Calculated properties

LaRhNiGa2 (I-4m2) / PET-OMat-S (machine-learned potential) / elastic stiffness constant C44: 42.70 GPa / νH: 0.355 / polycrystalline P-wave velocity: 4.178 km/s / polycrystalline transverse sound velocity: 1.981 km/s / ΘD (elastic): 250.8 K
SrCaAuSb (F-43m) / LDA / elastic stiffness constant C44: 21.05 GPa / νH: 0.287 / polycrystalline P-wave velocity: 3.510 km/s / polycrystalline transverse sound velocity: 1.918 km/s / ΘD (elastic): 214.3 K
ordered K0.5Na1.5S (P-4m2) / PET-OMat-S (machine-learned potential) / elastic stiffness constant C44: 5.93 GPa / νH: 0.319 / polycrystalline P-wave velocity: 4.583 km/s / polycrystalline transverse sound velocity: 2.361 km/s / ΘD (elastic): 263.9 K
SrLiAs (P-6m2) / PET-OMat-S (machine-learned potential) / elastic stiffness constant C44: 16.14 GPa / νH: 0.222 / polycrystalline P-wave velocity: 4.247 km/s / polycrystalline transverse sound velocity: 2.537 km/s / ΘD (elastic): 288.0 K